Computed values

| Formula | Symmetry | System | Functional | Result |
|---|---|---|---|---|
| Sn$_3$Ge$_3$S$_2$Se$_2$Te$_2$ | Pmn2$_1$ | 2:2 superlattice | HSE06 | enthalpy of formation -0.19 eV atom⁻¹ |
| LiSmTe$_2$ | R$\bar{3}$m | - | PBEsol | enthalpy of formation -1.19 eV atom⁻¹ |
| Ta$_2$VMn | P4/mmm | - | SevenNet-0 (machine-learned potential) | incompressibility 218 GPa |
| NaScS$_2$ | P3m1 | - | revM11 | theoretical bandgap energy 7.72 eV |